Computed values

## monoclinic Tl5UTe4 (C2/m, monoclinic)
r2SCAN+rVV10 results
mean Bader basin volume (Tl): 31.0 Å³
mean Bader basin volume (U): 24.4 Å³
mean Bader basin volume (Te): 41.0 Å³

## monoclinic Y2MoCrC3 (Cm, monoclinic)
r2SCAN meta-GGA results
mean spins with what they induce (Cr): 0.90 μB

## rhombohedral Y4C2Te (R-3m, rhombohedral)
r2SCAN+rVV10 results
resistivity times mean free path along worst axis: 157 ×10⁻¹⁶ Ω m²
spin polarisation of current: 5 %

## FeScIrO6 (P-31c)
r2SCAN+U results
net moment: 0.22 μB per atom